Calculated properties

With r2SCAN, we obtain for PbCdSeTe [R3m] (at 6 GPa) a ΔV/V of -8.686 %.

With PBEsol, we obtain for In2AsSb [Pmn21] a bulk modulus K of 48 GPa.

With WC, we obtain for Sc3InN4 [R-3m] (+1.6% uniaxial deformation along [0001]) a harmonic average of the effective mass of holes over crystal directions of 0.401 m_e.

With PBEsol, we obtain for Ba2TaZrO6 [P4/mmm] (at 7.5 GPa) a volume of 13.5 A^3/atom.

Calculations on an atomically thin sheet of PtSe2 (uniaxially strained in-plane by -1.2%, normal to a shortest lattice vector) with HSE06 (remark: doubtful: the k-points may have missed a band edge, or a crossing of bands) yield a theoretical energy band gap of 1.92 eV.

With PBEsol, we obtain for half-Heusler NbFeSb a bulk modulus K of 184 GPa.

With PET-OMat-S (machine-learned potential), we obtain for NiCo2S4 [C2/m] a volume of 14.1 A^3/atom.

Calculations on MgZn3O4 [Cm] (Cm ordering, 46% unlike pairs) with PBEsol yield a mass density of 4.980 g/cm^3, a mean nearest-neighbor separation of 1.969 Å, a lattice parameter a of 10.40 Å, a b-axis lattice constant of 6.490 Å, a unit-cell parameter c of 7.648 Å and a β angle of the conventional unit cell of 132.7 degrees.